With r2SCAN meta-GGA, we obtain for YGa2 (P6/mmm, no. 191) a density of states within about 0.2 eV of the Fermi energy of 0.367 states/eV per atom and a mean carrier speed at the Fermi energy of 6.804 10⁵ m/s. Calculations on the (110) surface plane of face-centered cubic palladium (film thickness 7.0 Å) with revPBE yield a density of states within about 0.2 eV of the Fermi energy of 2.294 states/eV per atom. With WC, we obtain for the (101) surface plane of BaNi2P2 (I4/mmm, no. 139) (film thickness 11.3 Å) a density of states within about 0.2 eV of the Fermi energy of 0.682 states/eV per atom. With DFT (PBEsol), we obtain for the (001) surface plane of CrB-type YbSi (Cmcm, no. 63) (film thickness 11.5 Å) (remark: doubtful) a density of states within about 0.2 eV of the Fermi energy of 0.244 states/eV per atom. Calculations on the (10-10) surface of TiTaC2 (R-3m) (4.5 Å film) with DFT (PBEsol) yield a density of states within about 0.2 eV of the Fermi energy of 0.716 states/eV per atom. With PW91, we obtain for the (010) surface plane of Ta2NbN3 (Imm2, no. 44) (film thickness 4.5 Å) a density of states within about 0.2 eV of the Fermi energy of 0.698 states/eV per atom. With r2SCAN meta-GGA, we obtain for the (0001) surface of hcp Ru (P63/mmc) (4.3 Å film) a density of states within about 0.2 eV of the Fermi energy of 1.356 states/eV per atom. Calculations on the (110) surface of TiTaNbC3 (I4mm) (6.6 Å film) with DFT (PBE) yield a density of states within about 0.2 eV of the Fermi energy of 0.235 states/eV per atom. With revPBE, we obtain for a (111) film of Nb (about 10 Å thick, with Ti for the outermost Nb) a density of states within about 0.2 eV of the Fermi energy of 1.520 states/eV per atom. With DFT (PBE), we obtain for a (0001) surface slab of In (indium) (thickness ≈ 14 Å, Sn substituted for the outermost In) a density of states within about 0.2 eV of the Fermi energy of 0.548 states/eV per atom. Calculations on the (111) surface plane of Al2Ti (Fm-3m, no. 225) (film thickness 14.2 Å) with DFT (PBE) (remark: doubtful: the cells may differ in a second way, such as a distortion that only some of them made, so their differences needn't come from the stated change) yield a density of states within about 0.2 eV of the Fermi energy of 1.182 states/eV per atom. Calculations on the (110) surface plane of HfZrC2 (P4/mmm, no. 123) (film thickness 9.4 Å) with DFT (PBE) yield a density of states within about 0.2 eV of the Fermi energy of 0.174 states/eV per atom.